When Nb on Si's site in amorphous Si4O5N2 (mean over sites) is calculated with HSE06 (remark: this method failed its lab check in oxides; a learned potential made the glass; HSE06 spreads holes too much in silica), the effective correlation energy U (charge 0) is 1.90 eV.